Computed values

Calculations on a superlattice of alternating (110) layers of perovskite SrTiO3 and LaScO3 (1 and 1 cation planes in turn, stress-free) with r2SCAN+rVV10 (remark: not checked against measurements) yield a ΔEf w.r.t. 0.5 SrTiO3 + 0.5 LaScO3 (both perovskite) of 36.2 meV per formula unit.